Q: What does PBEsol give for the (10-10) wurtzite silicon carbide surface (8.0 Å film, hydrogen-capped)?
A: The ionization energy is 5.0 eV.

Q: What does PBEsol give for ordered SrZr0.5Ti0.5O3 [I4/m, #87]?
A: The computed band gap is 2.7 eV.

Task: estimate the PBE result for the (11-20) surface of ZnSiN2 (zinc silicon nitride) [R3m, #160] (4.6 Å film).
Answer: computed smallest direct gap 1.469 eV

Task: estimate the HSE06@PBE result for the (110) surface of Li2SiO3 (lithium metasilicate) [Cmc21, #36] (9.2 Å film).
Answer: computed smallest direct gap 6.378 eV

Q: What does PET-OMat-S+D3(BJ) (machine-learned potential) give for In3AlGaN2As3 [Cm, #8]?
A: The volume is 20 Å³/atom.

Q: What does PBEsol give for the (001) surface of NaLaO2 (sodium lanthanum oxide) [I41/amd, #141] (14.2 Å film)?
A: The ionization energy is 3.2 eV.

Task: estimate the RPBE result for the (100) ZrGa2-type TiAl2 surface (9.8 Å film).
Answer: work function 4.1 eV

Task: estimate the PET-OMat-S (machine-learned potential) result for a neutral vacancy on the Ga sublattice (V_Ga) (site 1 of 3) in ordered Ga0.5Al0.5N [Cm, #8] (36-atom cell, from the pure elements).
Answer: defect formation energy 7.4 eV

Task: estimate the PBE result for the (111) L12 PdCu3 surface [Pm-3m, #221] (8.4 Å film) (remark: doubtful: it includes the strain energy of another functional's geometry).
Answer: surface energy 1.3 J/m2

Task: estimate the vdW-DF-cx result for the (001) body-centered tetragonal indium surface (15.7 Å film).
Answer: work function 4.0 eV
In experiments on In (I4/mmm), the work function is 4.1 eV.

Task: estimate the PBEsol result for the (001) rock-salt calcium sulphide surface [Fm-3m, #225] (8.5 Å film).
Answer: ionization energy 4.8 eV

Task: estimate the PBE result for the (100) GaAl2NAs2 surface [Imm2, #44] (3.8 Å film).
Answer: computed smallest direct gap 2.395 eV

Q: What does PBE give for YScAlN3 [P3m1, #156] (remark: doubtful: it includes the strain energy of another functional's geometry)?
A: The energy of formation is -1.5 eV/atom.

Q: What does PBEsol give for the (010) C54 titanium disilicide surface [Fddd, #70] (10.3 Å film)?
A: The density of states within about 0.2 eV of the Fermi level is 0.544 states/eV per atom.

Q: What does PBE give for neutral Zr on the Ti site (Zr_Ti) in HfZrTiN3 [P3m1, #156] (24-atom cell, from the pure elements) (remark: doubtful: it includes the strain energy of another functional's geometry)?
A: The defect formation energy is 0.4 eV.

Task: estimate the PBEsol result for the (110) surface of Sc3Ga2N5 [I4/mmm] (8.8 Å film).
Answer: surface energy 1.1 J/m2